{"compound": "hexagonal ThAl3", "space_group": "#194", "method": "GGA-PBEsol", "rise of the phonon-limited resistivity with temperature at 300 K [% per K]": 0.38}
{"compound": "tetragonal PtHg2", "space_group": "#123", "method": "GGA-PBEsol", "rise of the phonon-limited resistivity with temperature at 300 K [% per K]": 0.34}